- ε-tricobalt nitride, biaxially strained by -1% in the (11$\bar{2}$0) plane: SevenNet-l3i5 (machine-learned potential) energy relative to the unstrained cell 1.011 meV/atom, mean in-plane stress, positive in tension -1.612 GPa
- monoclinic Sc$_{5}$RbTe$_{8}$ in C2/m, +2% [100] uniaxial strain, lateral dimensions fixed: GGA-PBEsol energy relative to the unstrained cell 1.864 meV/atom, uniaxial stress, positive in tension 1.024 GPa
- trigonal Ti$_{2}$VSi$_{3}$C$_{6}$ in P3m1, -1% uniaxial deformation along [11$\bar{2}$0]: MACE-MPA-0 (machine-learned potential) energy relative to the unstrained cell 0.796 meV/atom, uniaxial stress, positive in tension -2.205 GPa
- Ge2Sb2Se5 in P-3m1, +1% uniaxial strain along [1-100], other dimensions held: rev-vdW-DF2 energy relative to the unstrained cell 0.583 meV/atom, uniaxial stress, positive in tension 0.789 GPa
- hexagonal Ni$_{4}$YB in P6/mmm, biaxially strained by +1% in the (0001) plane: SevenNet-l3i5 (machine-learned potential) energy relative to the unstrained cell 1.998 meV/atom, mean in-plane stress, positive in tension 2.531 GPa
- monoclinic Ni$_{2}$FeCa$_{4}$C$_{5}$ in C2/m, biaxially strained by -3% in the (001) plane: GGA-PBEsol (remark: not the ground state; doubtful) energy relative to the unstrained cell 9.965 meV/atom
- rock-salt CdS in Fm-3m, -4.5% biaxial strain in the (110) plane: GGA-PBEsol energy relative to the unstrained cell 37.33 meV/atom, mean in-plane stress, positive in tension -6.891 GPa
- BaTiSe3 in P3m1, +3% shear strain between [0001] and [11-20]: GGA-PBEsol energy relative to the unstrained cell 2.099 meV/atom, shear stress 0.858 GPa
- hexagonal barium aluminate in P6$_{3}$22, +2.4% uniaxial deformation along [0001]: PET-MAD-S 1.6 (machine-learned potential) energy relative to the unstrained cell 5.204 meV/atom, uniaxial stress, positive in tension 4.659 GPa
- ilmenite CdSnO3 in R-3, +2% uniaxial strain along [11-20], other dimensions held: r²SCAN energy relative to the unstrained cell 4.359 meV/atom, uniaxial stress, positive in tension 5.303 GPa
- hexagonal In$_{3}$Cu$_{2}$Ti$_{3}$ in P$\bar{6}$2m, biaxially strained by +0.8% in the (0001) plane: r²SCAN (remark: doubtful) energy relative to the unstrained cell 1.303 meV/atom, mean in-plane stress, positive in tension 1.367 GPa
- CdBi2S4 in R-3m, -1.5% uniaxial strain along [1-100]: MACE-MPA-0+D3(BJ) (machine-learned potential) energy relative to the unstrained cell 1.130 meV/atom, uniaxial stress, positive in tension -0.993 GPa
- cubic silicon in Ia$\bar{3}$, -3% uniaxial deformation along [110]: spline MEAM (force field) energy relative to the unstrained cell 11.19 meV/atom, uniaxial stress, positive in tension -5.300 GPa
- orthorhombic CuUKS$_{3}$ in Cmcm, +1.5% [001] uniaxial strain, lateral dimensions fixed: CHGNet 0.3.0 (machine-learned potential) energy relative to the unstrained cell 0.923 meV/atom, uniaxial stress, positive in tension 0.811 GPa
- monoclinic Nb$_{2}$Mg$_{3}$O$_{8}$ in C2/m, -2% uniaxial deformation along [100]: MACE-MPA-0+D3(BJ) (machine-learned potential) energy relative to the unstrained cell 2.138 meV/atom, uniaxial stress, positive in tension -2.778 GPa
- rhombohedral NiPtTi$_{2}$Si$_{2}$ in R3m, +1.2% uniaxial deformation along [11$\bar{2}$0]: PET-OMat-S+D3(BJ) (machine-learned potential) energy relative to the unstrained cell 1.393 meV/atom, uniaxial stress, positive in tension 2.531 GPa
- tetragonal Pb$_{5}$S$_{2}$SeTe$_{2}$ in I4mm, biaxially strained by +1% in the (110) plane: MACE-MPA-0 (machine-learned potential) energy relative to the unstrained cell 1.393 meV/atom, mean in-plane stress, positive in tension 0.683 GPa
- orthorhombic GaInS$_{3}$ in Cmc2$_{1}$, biaxially strained by +2.4% in the (010) plane: SevenNet-l3i5+D3(BJ) (machine-learned potential) energy relative to the unstrained cell 9.123 meV/atom, mean in-plane stress, positive in tension 2.691 GPa
- rhombohedral Zr$_{3}$NO in R$\bar{3}$, +1.12% shear, axes [1$\bar{1}$00] and [0001]: MACE-MPA-0 (machine-learned potential) energy relative to the unstrained cell 0.487 meV/atom, shear stress 0.944 GPa
- CoNiIn12 in I4/mmm, -1.5% biaxial strain in the (110) plane: GGA-PBEsol (remark: doubtful) energy relative to the unstrained cell 3.313 meV/atom
- Cd3HgS4 in R3m, +2% biaxial strain in the (11-20) plane: Stillinger-Weber (force field) energy relative to the unstrained cell 7.844 meV/atom, mean in-plane stress, positive in tension 2.470 GPa
- trigonal silicon diselenide in P$\bar{3}$m1, biaxially strained by +2.25% in the (0001) plane: LDA energy relative to the unstrained cell 12.06 meV/atom, mean in-plane stress, positive in tension 4.034 GPa
- monoclinic ruthenium tetroxide in C2/c, biaxially strained by +1% in the (001) plane: rev-vdW-DF2 energy relative to the unstrained cell -0.100 meV/atom, mean in-plane stress, positive in tension 0.243 GPa
- orthorhombic Al$_{6}$Ag$_{2}$NiMo in Amm2, -3% uniaxial deformation along [100]: EAM (force field) energy relative to the unstrained cell 3.288 meV/atom, uniaxial stress, positive in tension -1.751 GPa